DFT results

We ran r²SCAN+rVV10 on 1T-TiTe2 in P-3m1 and found that its energy of formation is -0.8 eV per atom. In experiments on it, the formation enthalpy is -50.9 kcal/mol. When Sr2CrOsO6 in P-3m1 is calculated with r²SCAN+U, the energy of formation is -2.4 eV per atom. When CuCoCr2Te6 in P3m1 is calculated with r²SCAN+rVV10, the energy of formation is -0.3 eV per atom. We ran DFT (PBEsol) on Ti2V4CoAl3 in R-3m and found that its energy of formation is -0.2 eV per atom. When NbGe in P2_13 is calculated with DFT (r2SCAN), the energy of formation is -0.4 eV per atom. We ran DFT (r2SCAN) on Y5C3P in P2/m and found that its energy of formation is -0.7 eV per atom. When Ba2GeSiP4 in C2/c is calculated with DFT (r2SCAN), the energy of formation is -0.8 eV per atom. When BiSnGeO5 in P1 is calculated with r²SCAN+rVV10, the energy of formation is -1.6 eV per atom. When K2CuBi in Cmcm is calculated with r²SCAN+rVV10, the energy of formation is -0.3 eV per atom. When SrBiCoSbO6 in R3 is calculated with r²SCAN+U, the energy of formation is -1.8 eV per atom. When ZnPtS2 in P-4m2 is calculated with r²SCAN+rVV10, the energy of formation is -0.7 eV per atom. We ran DFT (r2SCAN) on MnCu in P4/mmm and found that its energy of formation is -0.1 eV per atom. We ran DFT (r2SCAN) on CaRh2Se4 in Pnma and found that its energy of formation is -1.0 eV per atom. We ran DFT (r2SCAN) on Sr2GaRu2VO10 in P1 and found that its energy of formation is -2.2 eV per atom. We ran r²SCAN+rVV10 on vacancy-ordered double perovskite Rb2ZrI6 in Fm-3m and found that its energy of formation is -1.4 eV per atom. When MoMn3AlAs4 in Ama2 is calculated with r²SCAN+rVV10, the energy of formation is -0.1 eV per atom.